Simulation summary

Task: estimate the B3LYP-D4/C-PCM result for TS-4 in the aqueous HF₂⁻ etching of SiO₂, modelled as Si-O bond cleavage in the Si(OSiH₃)F₂-OSiH₃ cluster (6 further explicit waters, etchant at 1 mol/L, associative path; at this point: Si-O breaks).
Answer: interatomic distance r(Si-O) for the bond to the departing group 2.796 Å and imaginary frequency (absolute value) 57 1/cm

Q: What does RPBE on r2SCAN geometries give for the recoil ejection of H from the surface of dimerized Si₀.₅Ge₀.₅(100) (2×1) precovered with one H per dimer atom and loaded with an additional 0.8 HCl per nm² (kick along the outward normal to the H atom, which has 1 H-Ge bond to the surface and lies 0.41 Å below the highest atom, 1.22 nm² cell at 0 K) (remark: not checked against measurements)?
A: The neutral H removal energy at frozen geometry is 2.97 eV.

Task: estimate the LAK on r2SCAN geometries result for an O atom (bonded to 1 Ga and 2 Zn; 3.81 Å from the defect) at interstitial H (charge +1; as a hydroxyl; nearest metals Ga at 2.4 Å, Zn at 2.6 Å, Ga at 3.2 Å, Zn at 3.4 Å and Zn at 3.6 Å) in amorphous gallium-zinc oxide (1:1 Ga:Zn) (remark: such values missed their lab check; a learned potential made the glass; includes a lasting rearrangement of the glass).
Answer: ¹⁷O quadrupole coupling constant (C_Q) 4.83 MHz

Q: What does a mean-field microkinetic model on rev-vdW-DF2 (worse than guessing on published processes) give for the thermal ALD cycle W(CH₃)₆ / purge / HCOOH / purge for W on W(110) (doses: 10 Pa for 2 s then 100 Pa for 10 s, with 5 s purges) (remark: this model missed its lab check; the model has no sink for the precursor's carbon, so any that stays limits growth; saturation is unsure, as dense layers rebuild the surface; no growth of W, with solid C favoured; that may be false, as this functional puts deposition too far uphill)?
A: The net GPC (W, 100 °C) is 0.00 atoms/nm², the net GPC (W, 200 °C) is 0.00 atoms/nm² and the net GPC (W, 300 °C) is 0.00 atoms/nm².

Q: What does HSE06 on r2SCAN geometries give for a Ga atom (with a share of the trapped electrons; neighbours O at 1.84, 1.97 and 2.02 Å; nearest metal Zn at 2.58 Å; 1.48 Å from the defect) at an O vacancy with one H 2.3 Å away (charge -1; as H on metal; the missing O was bonded to 1 In and 2 Ga; the metals nearest to the vacant site are Ga at 1.5 Å, Zn at 1.6 Å, Zn at 2.3 Å, Ga at 2.5 Å and Ga at 3.0 Å) in non-crystalline InGaZnO₄ (remark: such values missed their lab check; a learned potential made the glass; metals trap two of the electrons, and in HSE06 such forms are almost never as stable as charge +1)?
A: The ⁷¹Ga C_Q is -30.9 MHz and the electric field gradient asymmetry parameter is 0.53.

Task: estimate the LDA on r2SCAN+rVV10 geometries result for a short-circuited Pt(001)/BaTiO₃(001)/Pt(001) capacitor with a tetragonal P4mm film (17 cation planes thick, ending in TiO2, fcc Pt strained to fit the film, abrupt single-domain model, with Hf in place of all the outermost cations at its top interface, polarized toward the top interface, reached by spontaneous reversal from the opposite polarity) (remark: not checked against measurements; a band edge may be pinned at the Fermi level; carriers spilled into the film in r2SCAN+rVV10, so barriers and fields reflect a pinned band edge, not the interface in the reference capacitor).
Answer: shift of the top interface's electron barrier from the stoichiometric interface's (with the stoichiometric capacitor polarized the opposite way) 0.12 eV

Task: estimate the DLPNO-CCSD(T)/CBS//B3LYP-D4 plus ωB97M-V/SMD solvation result for the aqueous cleavage of the Si-N bond of Si(NH2)3-NH2 (a cluster model of silicon nitride) by HF (no further explicit waters, etchant at 1 mol/L, an alternative to the lowest path found, associative path) (remark: this method missed its lab check; ωB97M-V's Si-N barriers are far below those from measured etch rates).
Answer: ΔG‡ at 25 °C (maximum rise in G from the reactants or any prior minimum) 35.7 kJ mol⁻¹

Q: What does r2SCAN+rVV10 give for the band of the Hf-N stretch of N bonded to two C and Hf (mixed with the rock of CH3 bonded to N; symmetric N-C stretch of CH3 bonded to N; the higher in wavenumber of 2 such; one mode per cell) at the reacting site before the step O-Hf(C5H5)(NMe2)2* → O-HfH(C5H5)(NMe2)* + MeN=CH2 (earlier: HfCp(NMe2)3 binds at O-H and loses NMe2 as HNMe2) on α-cristobalite SiO₂(101) slab bearing 4.9 single silanols (≡Si-OH) per square nanometer of surface (1.6 nm² cell) (remark: not checked against measurements)?
A: The IR intensity per cell with the field normal to the surface is 0.1 km/mol.

Q: What does optB88-vdW//rev-vdW-DF2 give for cyclo[CCHCHCHCHCH] ligand loss from Ti(cyclo[CCHCHCHCHCH])(C₆H₆)* to give Ti(C₆H₆)* and cyclo[CCHCHCHCHCH]* on Si/Ti-terminated Ti₅Si₃(0001) (remark: this method puts whole depositions too far uphill; the program warned about an electronic state)?
A: The ΔE_rxn (species adsorbed separately) is 0.25 eV.

Q: What does ωB97M-V//ωB97X-D3(BJ) give for the gas-phase dissociation As(NEt2)2(OH)⁺ → As(NEt2)2⁺ + OH (remark: not checked against measurements)?
A: The reaction energy for dissociation at 0 K is 2.09 eV.

Task: estimate the HSE06 on r2SCAN+rVV10 geometries result for monoclinic P21/c HfO₂ co-doped with Sc (12.5%) and Mo (6.25%) on the cation sublattice (stress-free, one quasi-random Hf26Sc4Mo2O64 cell) (remark: not checked against measurements).
Answer: theoretical energy gap (counting any defect levels) 2.90 eV

Q: What does r2SCAN give for interstitial C near the interface of nitrided SiO2 on 4H-SiC(11-20) (0.9 Å into the amorphous SiO2 from interface 2, bonded to 1 N at charge +2, bonded to 1 H + 1 O + 2 Si at charge -2, Fermi level at the VBM of 4H-SiC, against graphite) (remark: one site in one model; includes a wider rearrangement of the stack; the defect moves or rebonds away from this site; not checked against measurements)?
A: The formation energy for a defect charge of -2 is 10.02 eV.

Q: What does r2SCAN on HSE06 geometries give for Mg on Si's site next to Mg on Si's site in 4H-SiC (P63mc) (4H polytype, charge -1, spin 3/2, on the hexagonal site of Si and the quasi-cubic site of Si, about C1 symmetry, nucleus: C with 3 Si at 1.82 to 1.84 Å and 1 Mg at 2.10 Å, 3.21 Å from the atom with the most spin) (remark: in a test radical the isotropic part was over 25% off the all-electron value)?
A: The A_iso(¹³C) is 11.8 MHz and the axial component b of the carbon-13 hyperfine tensor (A∥ = a + 2b) is 5.74 MHz.

Task: estimate the r2SCAN ΔSCF on r2SCAN+rVV10 geometries result for a surface Hf atom (bonded to 5 O, and to O of the adsorbate; 1.9 Å below the adsorbate-free surface's top heavy atom) beside reacted H2O (split into OH (on Hf) and H (on O)) on clean amorphous HfO₂ surface (coverage 0.84 per nm²) (remark: its lab check passed, but had no case like this; one small patch, and a learned potential made the glass; other products may be lower; less sure for a transition metal in a compound).
Answer: hafnium 4f7/2 core-electron binding energy shift (ΔCEBE) from the same level in the substrate -0.10 eV, ΔBE_initial(Hf 4f7/2) vs. substrate peak -0.26 eV and Hf 4f7/2 XPS shift due to final-state effects, measured from the substrate's own peak 0.16 eV

Task: estimate the r2SCAN+rVV10 result for one Nb atom on free-standing monolayer 1H-MoTe2 with O in place of one Te of the upper face (remark: not checked against measurements; the top is a crossing of two electronic states; a trap on the path costs more to leave; from below, a trap on the path costs more to leave; assumes that the spin changes freely).
Answer: energy barrier for penetration through the sheet from above, measured from the landing site 1.91 eV and Eb(bottom→top) through the sheet, referenced to the landing site 0.51 eV

Q: What does r2SCAN-D4/SMD//B3LYP-D4 give for the aqueous cleavage of the Si-N bond of SiF3-NHSi(CH3)3 (a cluster model of SiCN) by acid hydrolysis with H3O⁺ (3 further explicit waters, etchant at 1 mol/L, associative path) (remark: this method missed its lab check; probably too high, as the hydronium must stay beside the bond; ωB97M-V's Si-N barriers are far below those from measured etch rates)?
A: The activation free energy at 25 °C (largest rise from the reactants or any earlier minimum, on or off the pathway) is 51.0 kJ mol⁻¹ and the log₁₀(k_TST/s⁻¹) per bond (25 °C, [etchant] = 1 M) is 3.9.

Q: What does DD-RSH-CAM give for Mn on Zr's site in HfZrO4 (Cmmm) (remark: less sure for a partly filled d or f shell; this method missed its lab check)?
A: The (2-/1-) defect level above the top of the valence band is 2.97 eV and the (2-/1-) defect level below the bottom of the conduction band is 3.55 eV.

Q: What does G₀W₀@r2SCAN + r2SCAN relaxation energies give for interstitial arsenic in Al₇BN₈ (Cm) (an ordered alloy) (remark: a lower state may be missing; an unsure finite-size correction; the host's gap may be too narrow; not converged with the cell's size; not checked against measurements)?
A: The (1+/3+) defect level above the top of the valence band is 2.32 eV.

Q: What does PBEsol + non-self-consistent spin-orbit coupling on rescaled r2SCAN geometries give for a free-standing [100] NW (diameter 0.46 nm) of W₂N (I4₁/amd) (6 atoms per repeat, as W4N2) (remark: run without spin, though it may be magnetic)?
A: The electronic density of states at the Fermi energy, N(EF) is 1.48 states/(eV atom).

Q: What does HSE06//r2SCAN+rVV10 give for the reaction Cl(surface) + 1/2 F2(g) → F(surface) + 1/2 Cl2(g) on (2×1)-reconstructed Ge(100) with one Cl on every dimer atom after Cl→F exchange of 1.6 per nm² (1.28 nm² cell) (remark: r2SCAN+rVV10 missed its lab check on metals)?
A: The coverage-averaged reaction energy, 0 → this coverage is -1.60 eV.

Q: What does binary-encounter-Bethe (BEB) theory on G0W0 levels//ωB97X-D3(BJ) give for gaseous CoCl2(NHMe2) (name: dichloro(dimethylamine)cobalt) (remark: not checked against measurements)?
A: The σ_ion (total, electron impact, 10 eV) is 0.00652 Å², the σ_ion (total, electron impact, 12 eV) is 0.601 Å², the σ_ion (total, electron impact, 15 eV) is 2.53 Å², the σ_ion (total, electron impact, 20 eV) is 6.22 Å², the σ_ion (total, electron impact, 30 eV) is 11.8 Å² and the σ_ion (total, electron impact, 50 eV) is 16.7 Å².

Q: What does HSE06 give for interstitial O near the interface of orthorhombic HfO2(100) on amorphous SiO2 (0.1 Å into the orthorhombic HfO2 from interface 1, bonded to 4 Hf at charge +1, bonded to 3 Hf at charge -2, Fermi level at the VBM of orthorhombic HfO2, against O2 molecules) (remark: one site in one model; the defect moves or rebonds away from this site; not checked against measurements)?
A: The formation energy for a defect charge of +1 is -0.54 eV and the formation energy for a defect charge of 0 is 1.11 eV.

Task: estimate the LAK ΔSCF on r2SCAN geometries result for a Ga atom (with a share of the trapped electrons; neighbours O at 1.93, 1.98, 2.03 and 2.31 Å; nearest metal In at 2.86 Å; 1.43 Å from the defect) at an O vacancy (charge 0; the missing O was bonded to 1 In and 2 Ga; nearest metals Ga at 1.4 Å, In at 1.7 Å, Ga at 2.6 Å, Ga at 3.5 Å and Ga at 3.5 Å) in amorphous indium-gallium oxide (1:5 In:Ga) (remark: not checked against measurements; a learned potential made the glass; includes a lasting rearrangement of the glass).
Answer: Ga 2p core-level binding energy shift relative to the Ga average in the defect-free film -0.48 eV

Q: What does TASK on r2SCAN geometries give for InAlP2 (P-4m2) with O on 3.12% of the P sites (6.8×10²⁰ cm⁻³) (ordered alloy, periodic array of neutral dopants, at the undoped r2SCAN lattice, no spin-orbit coupling) (remark: not checked against measurements)?
A: The theoretical centre of gravity of the lowest minority-spin impurity band in the gap above the valence-band edge is 1.81 eV, the theoretical minimum energy of the lowest spin-minority impurity band in the band gap, measured from the valence band maximum is 1.67 eV, the theoretical lowest minority-spin in-gap IB top above the VBM is 1.86 eV, the occupancy of the lowest minority-spin impurity band in the band gap is 0.0 %, the localisation on the O atom of the lowest minority-spin in-gap impurity band is 9 % and the lowest minority-spin in-gap IB weight on O's neighbors is 46 %.

Task: estimate the DD-r2SCAN result for the aluminum-vacancy pair (Al(Si)–V(O)) in ZrSiO₄ (I4₁/amd) (in its lowest form at each charge) (remark: not checked against measurements).
Answer: V_rel (q = 0) 1.6 Å3

Q: What does rev-vdW-DF2 give for HCN adsorbed on Si-terminated TaSi2(10-12) precovered with 7.9 Si per nm² (1.53 nm² cell)?
A: The Bader net charge Q_ads is -1.70 e, the Δφ on adsorption is -0.08 eV and the top harmonic vibrational frequency of the adsorbed species is 2984 1/cm.

Q: What does ωB97X-D3(BJ) give for the post-reaction complex of the ligand exchange MoI₄ + Zn(C₂H₅)₂ → Mo(C₂H₅)I₃ + Zn(C₂H₅)I in the gas phase (triplet)?
A: The r_Mo–I (bond cleaved in the reaction) is 2.80 Å, the MBO(Mo–I) for the bond broken during the reaction is 0.70, the r_Zn–C (bond cleaved in the reaction) is 4.81 Å, the MBO(Zn–C) for the bond broken during the reaction is 0.00, the Mo–C distance (bond formed in the reaction) is 2.08 Å and the Mayer bond order of the Mo–C bond formed in the reaction is 1.05.

Task: estimate the r2SCAN ΔSCF on r2SCAN+rVV10 geometries result for an F atom (bonded to Ga of the surface) of reacted ClF3 (split into Cl (on As and In), F (on Ga), F (on In) and F (on Ga and In)) on clean In₀.₅Ga₀.₅As(110) slab (coverage 0.69 per nm²) (remark: its lab check passed, but had no case like this; the alloy is an ordered stand-in; other products may be lower).
Answer: F 1s core-level binding energy (CLBE, from the surface's pre-adsorption vacuum level, aligned to one measured peak) 688.42 eV

Q: What does RPBE//rev-vdW-DF2 give for CoH(PF₃)₄* + H* → Co(PF₃)₄* + H₂* at the Si-terminated (111) facet of CoSi₂ with 8.1 H per nm² already preadsorbed (1.49 nm² cell) (remark: the layer has a lower arrangement that the search missed; the clean surface's cell may differ in width; the clean surface's value is doubtful; further bonds break past the saddle)?
A: The transition-state energy relative to that on the clean surface, both referenced to the gas phase is -0.38 eV.

Task: estimate the HSE06 on r2SCAN+rVV10 geometries result for polar orthorhombic (Pca21) ZrO₂ with Ba on 6.25% of the cation sites and W on 6.25% of the cation sites (stress-free, one quasi-random Zr28Ba2W2O64 cell, uniform polarization reversal with the polar and spacer layers swapping roles) (remark: not checked against measurements).
Answer: polarization switching barrier 11.9 meV per formula unit

Q: What does HISS give for a zinc monovacancy in cubic ZnTe (net spin 0 μB at charge 0 and 1 μB at charge -1) (remark: the spin is unsure; from an extrapolated curve; such values missed their lab check)?
A: The reorganization energy in charge state 0, from the optimized geometry of charge state -1 is 0.92 eV.

Task: estimate the LAK on r2SCAN geometries result for the 14 Ga atoms in amorphous In-Ga-Zn-O (In:Ga:Zn = 3:1:1) (defect-free, quenched sample 7) (remark: such values missed their lab check; a learned potential made the glass).
Answer: average magnitude of the ⁷¹Ga quadrupole coupling constant C_Q over all Ga atoms 18.5 MHz, site-averaged magnitude of the ⁷¹Ga NMR quadrupolar coupling C_Q (6 sites with 4 O in the first coordination shell) 19.3 MHz and site-averaged magnitude of the ⁷¹Ga NMR quadrupolar coupling C_Q (8 sites with 5 O in the first coordination shell) 17.9 MHz